DFT results

| crystal | space group | case | theory | energy of substitution [eV] |
|---|---|---|---|---|
| tetragonal KBrF₄ | I4/mcm | Na_K center, 1 in 4 | r2SCAN | 0.54 |
| hexagonal SnCu₃ | P6₃/mmc | Ge_Sn center, 1 in 6 | PBEsol | 0.10 |